Computed values

With DFT (PBE), we obtain for the (111) facet of fcc Cu (12.3 Å film) a DOS within ~0.2 eV of EF of 0.320 states/eV per atom. Calculations on Sb replacing Sn in SnMn3 (P63/mmc, no. 194) (1 in 6) with DFT (PBEsol) yield a cell length a of 5.362 angstrom, a lattice constant c of 4.246 angstrom, a doped-site bond distance d_avg, averaged over the 12 nearest neighbours of 2.693 angstrom and a change in average atomic volume of -0.207 %.